Computed values

Calculations on the (11-20) surface of TaMoN2 [P-6m2] (4.3 Å film) with optB88-vdW yield a workfunction of 3.90 eV.
With HSE06, we obtain for the (101) Nb₅Ga₃ surface [I4/mcm] (d_slab = 9.0 Å) a workfunction of 4.06 eV.
With GGA-PBEsol, we obtain for a (110) film of Mg2Rh (about 11 Å thick, with Ti for the outermost Mg) a workfunction of 4.36 eV.
Calculations on the (001) TiMnSb surface [Pnma] (d_slab = 11.7 Å) with GGA-PBEsol yield a workfunction of 4.33 eV.
With r²SCAN, we obtain for a sheet of Zr2TiMoSe8 [C2/m] (2 layers) a workfunction of 5.41 eV.
With SOGGA, we obtain for the (10-10) YbZnSn surface [P6₃mc] (d_slab = 4.0 Å) a workfunction of 3.66 eV.
With HSE06+D3(BJ), we obtain for a sheet of Hf2SiAsTe2 [P-4m2] (1 layer) a workfunction of 4.48 eV.
Calculations on a two-dimensional structure of Zr₂Se₃Te [C2/m] (layer number N = 1) with rVV10 yield a workfunction of 5.15 eV.
Calculations on the (11-20) surface of Nb2WTiC4 [R3m] (7.7 Å film) with r²SCAN yield a workfunction of 3.89 eV.
With HSE06, we obtain for the (001) surface of Y3Cu2Zn4 [C2/m] (22.7 Å film) a workfunction of 3.09 eV.
With rev-vdW-DF2, we obtain for the (11-20) surface of CaPtP [P63/mmc] (8.0 Å film) a workfunction of 4.06 eV.
With HSE06, we obtain for the (10-10) LaRhIn surface [P-62m] (d_slab = 13.1 Å) a workfunction of 2.76 eV.